Computed values

Pt5HgP (space group P4/mmm), +3.6% biaxial strain in the (001) plane
functional: optB88-vdW
density of states within about 0.2 eV of the Fermi level: 0.629 states/eV per atom

ordered W0.5Mo0.5Co3 (space group No. 187)
functional: PBEsol
density of states within about 0.2 eV of the Fermi level: 0.779 states/eV per atom
spin polarisation near the Fermi level: -5.98 %
largest spin moment on one atom: 0.308 μB

BeNi (space group No. 221)
functional: PBEsol
density of states within about 0.2 eV of the Fermi level: 0.483 states/eV per atom
mean Fermi velocity: 4.496 10⁵ m/s

Al5NbTi2 (space group No. 25)
functional: revTPSS
density of states within about 0.2 eV of the Fermi level: 0.469 states/eV per atom

FeNi2Pt (space group No. 51)
functional: PBE
density of states within about 0.2 eV of the Fermi level: 0.763 states/eV per atom
spin polarisation near the Fermi level: -56.04 %
largest spin moment on one atom: 2.943 μB

AlInN2Ti4 (space group No. 187)
functional: r²SCAN
density of states within about 0.2 eV of the Fermi level: 0.471 states/eV per atom

CNRuTi (space group No. 160)
functional: LDA
density of states within about 0.2 eV of the Fermi level: 0.703 states/eV per atom
mean Fermi velocity: 2.300 10⁵ m/s

AlCo4InRu2 (space group No. 166), on the lattice of Fe2Co4InAl
functional: LDA
density of states within about 0.2 eV of the Fermi level: 1.128 states/eV per atom
spin polarisation near the Fermi level: -40.42 %
largest spin moment on one atom: 1.340 μB

full-Heusler AlFe2V, -3% uniaxial strain along [001]
functional: WC
remark: doubtful
density of states within about 0.2 eV of the Fermi level: 0.098 states/eV per atom

BiS4SbSn (space group No. 160)
functional: r2SCAN+SOC
density of states within about 0.2 eV of the Fermi level: 0.470 states/eV per atom

PdNiB (space group Pmn21)
functional: LDA (VWN)
density of states within about 0.2 eV of the Fermi level: 0.341 states/eV per atom

HfTe8W (space group No. 89), -0.75% biaxial strain in the (001) plane
functional: PBE
density of states within about 0.2 eV of the Fermi level: 0.299 states/eV per atom
energy relative to the unstrained cell: 0.969 meV/atom
mean in-plane stress, positive in tension: -0.687 GPa

cubic NZr
functional: PBE
density of states within about 0.2 eV of the Fermi level: 0.339 states/eV per atom
mean Fermi velocity: 10.04 10⁵ m/s
shear modulus (Hill average): 152.1 GPa
Young's modulus (Hill average): 379.9 GPa
elastic constant C11: 542.2 GPa
elastic constant C12: 107.4 GPa
observed: shear modulus 157 GPa (cubic rocksalt), Young's modulus 510 GPa (fcc), C11 471 GPa (rock salt), C12 88 GPa (rock salt)

Li2RhAl (space group F-43m), +3.6% uniaxial strain along [110], other dimensions held
functional: PBE
density of states within about 0.2 eV of the Fermi level: 0.344 states/eV per atom
mean Fermi velocity: 7.514 10⁵ m/s

CoNiRu (space group No. 156), +1% biaxial strain in the (0001) plane
functional: PBEsol
density of states within about 0.2 eV of the Fermi level: 1.456 states/eV per atom
mean Fermi velocity: 2.946 10⁵ m/s
spin polarisation near the Fermi level: -19.53 %
largest spin moment on one atom: 1.357 μB
energy relative to the unstrained cell: 3.874 meV/atom
mean in-plane stress, positive in tension: 5.458 GPa

Ta5W3 (space group No. 10), +1.5% shear strain between [001] and [010]
functional: r²SCAN
density of states within about 0.2 eV of the Fermi level: 0.736 states/eV per atom
energy relative to the unstrained cell: 1.104 meV/atom
shear stress: 1.339 GPa